First-principles data

| Crystal | Space group | Functional | Mean Te–neighbor distance (12 nearest neighbors) [angstrom] |
|---|---|---|---|
| Zr₈N₈Te₃Se | Imm2, no. 44 | r2SCAN | 3.224 |
| Zr8N8TeSe3 | Imm2 | r2SCAN | 3.165 |